{"formula": "cubic RuPtP(110)", "sg": "#216", "case": "7.8 Å film", "xc": "r²SCAN+SOC", "surface energy σ [J/m²]": 1.81}
{"formula": "In4AlAs5", "sg": "I-4", "xc": "GGA-PBEsol", "E_form [eV per atom]": -0.24}
{"formula": "monoclinic Hf2Ti4In3(100)", "sg": "#12", "case": "13.8 Å film", "xc": "r²SCAN", "average DOS within approximately ±0.2 eV of the Fermi level [states/eV per atom]": 0.871}
{"formula": "orthorhombic gallium(III) sulfide", "sg": "#36", "case": "2D form, 1 layer", "xc": "mBEEF", "E_vac − E_CBM [eV]": 4.74}
{"formula": "In6ReSe7", "sg": "R3", "case": "close pair", "xc": "r²SCAN+rVV10", "computed max. energy gap near E_F [eV]": 0.764, "computed electronic gap between occupied and empty levels [eV]": 0.764}
{"formula": "tetragonal WRuNi2", "sg": "#123", "xc": "BEEF-vdW", "average DOS within approximately ±0.4 eV of the Fermi level [states/eV per atom]": 0.754}
{"formula": "cubic CsKSiH6", "sg": "#216", "case": "neutral Cs vacancy, 72-atom cell, from the pure elements", "xc": "MS1", "remark": "doubtful: it includes the strain energy of another functional's geometry", "defect formation energy [eV]": 3.72}
{"formula": "monoclinic V10Co(100)", "sg": "#12", "case": "10.4 Å film", "xc": "GGA-PBEsol", "electron work function [eV]": 3.72}
{"formula": "hexagonal hafnium diboride(10-11)", "case": "6.4 Å film", "xc": "r²SCAN", "electron work function [eV]": 4.13, "experimental value": "HfB2 (P6/mmm): work function = 3.6 eV (298 K)"}
{"formula": "orthorhombic Nb2VRu6Zn3", "sg": "#71", "xc": "LDA (VWN)", "average DOS within approximately ±0.4 eV of the Fermi level [states/eV per atom]": 0.819}
{"formula": "tetragonal PbCd2HgSe4", "sg": "#121", "xc": "r²SCAN", "hole effective mass m_h* harmonically averaged over directions [m₀]": 1.006, "polycrystalline shear modulus in the Voigt-Reuss-Hill approximation [GPa]": 4.48, "aggregate Young's modulus Y (VRH) [GPa]": 13.01, "elastic stiffness c11 [GPa]": 53.59, "elastic stiffness c12 [GPa]": 41.76, "elastic stiffness c13 [GPa]": 42.18}
{"formula": "monoclinic SrBi2O4", "sg": "#12", "case": "substitutional Pd on the Bi site (site 2 of 2), 25% Pd", "xc": "vdW-DF-C09", "remark": "doubtful: the moment doesn't fit the electron count, so bands are partly filled on this k-mesh", "net magnetic moment of the simulation cell (spin only) [μ_B]": 0.801, "highest spin moment of any atom [μ_B]": 0.299}
{"formula": "PtPdCu2", "sg": "Fm-3m", "case": "(110) surface, 10.5 Å film", "xc": "r²SCAN", "electron work function [eV]": 5.23}
{"formula": "SrMgCu10", "sg": "Pmmm", "case": "neutral Cu vacancy (site 3 of 5), 24-atom cell, from the pure elements", "xc": "GGA-PBEsol", "defect formation energy [eV]": 0.99}
{"formula": "tetragonal MnFe3Ni(110)", "sg": "#107", "case": "5.9 Å film", "xc": "HSE", "net magnetization [μB per atom]": 2.65}
{"formula": "hexagonal ErAgSi", "sg": "#189", "xc": "GGA-PBEsol", "average DOS within approximately ±0.2 eV of the Fermi level [states/eV per atom]": 2.556, "spin polarization around the Fermi energy [%]": -86.11, "highest spin moment of any atom [μ_B]": 2.628}
{"formula": "orthorhombic Ti5Ir6Zn(001)", "sg": "#71", "case": "12.3 Å film", "xc": "HSE", "electron work function [eV]": 4.71}
{"formula": "Ag8Al3Ga", "sg": "Cm", "xc": "GGA-PBEsol", "density ρ [g/cc]": 8.679, "avg. NN distance r_NN [Å]": 2.791, "cell parameter a [Å]": 8.188, "length of lattice vector b [Å]": 7.782, "lattice constant c [Å]": 6.421, "angle between the a and c axes of the conventional cell [degrees]": 108.5}
{"formula": "rhombohedral In7P2As2Sb3", "sg": "#160", "xc": "PET-OMAD-S (machine-learned potential)", "bulk modulus [GPa]": 48}
{"formula": "trigonal tantalum hemicarbide(10-10)", "sg": "#162", "case": "17.1 Å film", "xc": "r²SCAN", "surface energy σ [J/m²]": 3.51}
{"formula": "orthorhombic K2TlBr3(001)", "sg": "#71", "case": "13.9 Å film", "xc": "r²SCAN", "E_vac − E_CBM [eV]": 1.20}
{"formula": "orthorhombic Pb3Sn2Se5(010)", "sg": "#71", "case": "9.1 Å film", "xc": "HSE", "computed minimum direct energy gap [eV]": 1.029}
{"formula": "AcHO2", "sg": "P21/m", "case": "(100) surface, 13.0 Å film", "xc": "GGA-PBEsol", "E_vac − E_VBM [eV]": 4.47}
{"formula": "rhombohedral Ba3Cr2S6", "sg": "#167", "case": "substitutional La on the Ba site, 1 in 12", "xc": "HSE", "remark": "not the ground state; doubtful: it includes the strain energy of another functional's geometry", "ΔE_sub [eV]": -0.96}
{"formula": "monoclinic Tl2Cu2ZrS4(010)", "sg": "#12", "case": "3.7 Å film", "xc": "HSE", "surface energy σ [J/m²]": 0.28}
{"formula": "Ti4Ni2P3", "sg": "Amm2", "case": "neutral Ti vacancy (site 2 of 3), 36-atom cell", "xc": "DFT-LDA", "average DOS within approximately ±0.4 eV of the Fermi level [states/eV per atom]": 0.677}
{"formula": "cubic Hf4Co7Ge6", "sg": "#229", "case": "substitutional Cd on the Ge site, 16.7% Cd", "xc": "HSE12s", "average DOS within approximately ±0.4 eV of the Fermi level [states/eV per atom]": 0.298}
{"formula": "hexagonal Hf5Ge3N", "sg": "#193", "case": "neutral Hf vacancy (17-fold site), 36-atom cell", "xc": "r²SCAN", "max. displacement of host atoms [Å]": 0.135}
{"formula": "hexagonal Sc3Rh2In3", "sg": "#189", "xc": "GGA-PBEsol", "average DOS within approximately ±0.2 eV of the Fermi level [states/eV per atom]": 0.652, "polycrystalline shear modulus in the Voigt-Reuss-Hill approximation [GPa]": 44.31, "aggregate Young's modulus Y (VRH) [GPa]": 116.2, "elastic stiffness c11 [GPa]": 168.2, "elastic stiffness c12 [GPa]": 78.88, "elastic stiffness c13 [GPa]": 77.57}
{"formula": "Ti5Co3Al2", "sg": "P4/mmm", "case": "(110) surface, 4.0 Å film", "xc": "r²SCAN", "remark": "doubtful", "surface energy σ [J/m²]": 1.96}
{"formula": "tetragonal Ru2RhNi2Al5", "sg": "#99", "xc": "vdW-DF-C09", "average DOS within approximately ±0.2 eV of the Fermi level [states/eV per atom]": 0.458}
{"formula": "Mg2ZnO3", "sg": "Cmmm", "case": "Au substituting for Mg (site 1 of 3), 1 in 16", "xc": "GGA-PBEsol", "net magnetic moment of the simulation cell (spin only) [μ_B]": 1, "highest spin moment of any atom [μ_B]": 0.489}